Computed values

Formula & Space group & System & Theory & Mean outward relaxation of the nearest neighbours around the defect [angstrom] & Maximum host-atom displacement [angstrom] \\
\hline
AuO & C2/c & neutral Au vacancy (next to 4 O), 32-atom cell & DFT-r2SCAN & 0.293 & 0.534 \\
orthorhombic ordered In$_{0.5}$Ga$_{0.5}$P$_{0.75}$As$_{0.25}$ & Amm2, no. 38 & neutral Ga vacancy (next to 4 P), supercell of 32 atoms & DFT-r2SCAN & -0.021 & 0.113 \\
hexagonal BaPdP & P-6m2, no. 187 & neutral Pd vacancy, supercell of 24 atoms & DFT-r2SCAN & 0.201 & 0.201 \\
orthorhombic Pb$_{2}$CdSnS$_{4}$ & Pmm2, no. 25 & neutral Sn on the Pb site (site 2 of 2), supercell of 32 atoms & DFT-r2SCAN & -0.026 & 0.107 \\
tetragonal La$_{2}$Y$_{2}$Sn$_{2}$O & I4/mmm, no. 139 & neutral Sn vacancy, supercell of 35 atoms & DFT-r2SCAN & 0.047 & 0.123 \\
monoclinic ordered Zr$_{0.25}$Ti$_{0.75}$Si$_{0.875}$Ge$_{0.125}$ & Cm, no. 8 & neutral Si vacancy (site 1 of 5), supercell of 32 atoms & DFT-r2SCAN & -0.002 & 0.146 \\
tetragonal RhPtCu$_{2}$ & P4/mmm, no. 123 & neutral Pt vacancy, supercell of 32 atoms & DFT-r2SCAN & -0.043 & 0.065 \\
Ti4Si3Ge & P2/m & neutral Ti-on-Si antisite (site 3 of 3), 32-atom cell & DFT-r2SCAN & -0.017 & 0.184 \\
TiHfCN & P4/mmm & neutral C vacancy, 32-atom cell & DFT-r2SCAN & 0.105 & 0.127 \\
Hf9In2Al & P4/mmm & neutral In vacancy, 24-atom cell & DFT-r2SCAN & -0.017 & 0.039 \\
Cs2SnZn2Te4 & P-1 & neutral Cs vacancy, 27-atom cell & DFT-PBEsol & -0.024 & 0.140 \\
Ga6AlAs5Sb2 & I-4m2 & neutral As vacancy (site 3 of 3), 28-atom cell & DFT-r2SCAN & -0.146 & 0.989 \\
CsSc3Cu2Te6 & C2/m & neutral Sc-on-Te antisite (next to 3 Cu and 2 Sc), 36-atom cell & DFT-r2SCAN & -0.042 & 0.505 \\
orthorhombic ordered Mg$_{0.5}$Zn$_{1.5}$SiO$_{4}$ & Imm2, no. 44 & neutral Si on the Zn site (4-fold site), supercell of 28 atoms & DFT-HSE06 & -0.010 & 0.296 \\
tetragonal MgAl$_{2}$GeN$_{4}$ & I-42m, no. 121 & neutral Al vacancy, supercell of 40 atoms & DFT-r2SCAN & 0.263 & 0.263 \\
tetragonal Mn$_{2}$Co$_{3}$Ni$_{3}$ & P4mm, no. 99 & neutral Ni vacancy (next to 4 Co, 4 Mn and 4 Ni), supercell of 32 atoms & DFT-r2SCAN & -0.017 & 0.055 \\
La2Pt3InSi4 & P-4m2 & neutral Pt vacancy (5-fold site), 30-atom cell & DFT-r2SCAN & -0.445 & 2.315 \\
Mn6IrCo & P-6m2 & neutral Co-on-Mn antisite (site 2 of 2), 24-atom cell & DFT-r2SCAN & -0.002 & 0.022 \\
orthorhombic ordered CdSe$_{0.125}$Te$_{0.875}$ & Fmm2, no. 42 & neutral Se on the Te site (site 1 of 3), supercell of 32 atoms & DFT-r2SCAN & -0.136 & 0.148 \\
rhombohedral SrIrNiZn & R3m, no. 160 & neutral Zn vacancy, supercell of 32 atoms & DFT-r2SCAN & -0.036 & 0.207 \\
trigonal CsScCdCl$_{6}$ & P312, no. 149 & neutral Cd on the Cl site, supercell of 27 atoms & DFT-HSE06 & 0.004 & 0.656 \\
orthorhombic ZrInSb$_{2}$ & Amm2, no. 38 & neutral Zr on the Sb site (5-fold site), supercell of 24 atoms & DFT-r2SCAN & 0.119 & 0.285 \\
orthorhombic ordered Ga$_{0.75}$Al$_{0.25}$P$_{0.75}$Sb$_{0.25}$ & Amm2, no. 38 & neutral Al on the P site (next to 4 Ga), supercell of 32 atoms & DFT-r2SCAN & 0.063 & 0.135 \\
tetragonal BaAl$_{2}$Sn$_{2}$ & I4/mmm, no. 139 & neutral Sn on the Al site, supercell of 25 atoms & DFT-PBEsol & 0.133 & 0.284 \\